Formula & Case & Functional & Remark & ΔBE(Xe 3d5/2) vs. gas-phase XeF2 (reference Xe bonded to 2 F) [eV] \\
\hline
hydroxyl-covered monoclinic HfO2(001) with a bridging OH density of 7.6 × 10¹⁴ cm⁻² & Xe atom (no bond to the surface) of reacted XeF2 (split into Xe (with no bond to the surface) and 2 × F (on Hf)), coverage 0.95 per nm² & HSE06 ΔSCF on r²SCAN+rVV10 geometries & not checked against measurements; other products may be lower & -4.51 \\